At the r2SCAN+rVV10 level, a sheet of Mo2SeTe3 [P2/m] (4 layers) shows a cleavage energy E$_{cl}$ of 0.38 J/m2.